Simulation summary

At the r2SCAN+D3(BJ)+SOC level, La2AgGa10 (C2/m) (remark: doubtful: it includes the strain energy of another functional's geometry) shows a formation energy of -0.46 eV/atom.

At the r2SCAN+D3(BJ)-ATM level, tetragonal NbRh2Zn (No. 139) shows a formation energy of -0.59 eV/atom.

At the r2SCAN+D3(BJ)+SOC level, monoclinic SnPt3S2Se6 (No. 6) (remark: doubtful: it includes the strain energy of another functional's geometry) shows a formation energy of -0.45 eV/atom.

According to MACE-MPA-0 (machine-learned potential), monoclinic ZrSeTe (No. 11) (remark: doubtful: it includes the strain energy of another functional's geometry) has a formation energy of -1.12 eV/atom.